{"compound": "a free-standing (110) film of 6 cation layers cut from tetragonal (P42/nmc) Hf0.5Zr0.5O2", "system": "indexed on a 3.6 × 3.6 × 5.2 Å cell, Hf and Zr in alternate planes, with 1 × (O replaced by NH) on each face per 26 Å² cell", "method": "LDA on r²SCAN+rVV10 geometries", "remark": "not checked against measurements; the bare film is only metastable; it may have no barrier to the lower form; only metastable", "ΔE_rxn of the bare slab with NH3, evolving H2O, per O exchanged for NH (negative if exothermic) [eV]": 0.810}
{"compound": "isolated slab with 6 metal-atom layers built from bulk ferroelectric Pca21 ZrO2 in the (101) orientation", "system": "polar axis c, 1×2 cell, with 1 × (O²⁻ added on the positive face and O²⁻ taken off on the negative face) per 74 Å² cell", "method": "PBEsol on r²SCAN+rVV10 geometries", "remark": "not checked against measurements; the bare film is only metastable", "reaction energy per pair of charges placed on the surfaces, relative to the clean slab (negative if favourable) [eV]": -0.944}
{"compound": "isolated slab with 8 metal-atom layers built from bulk ferroelectric Pca21 HfO2 in the (101) orientation", "system": "polar axis c, with 1 HF taken up on each face per 36 Å² cell", "method": "PBEsol on r²SCAN+rVV10 geometries", "remark": "not checked against measurements; includes the effect of the field from its faces' net charge; the bare film is only metastable; it may have no barrier to the lower form; only metastable", "ΔE_ads per HF vs. the bare slab (exothermic if negative) [eV]": -2.825}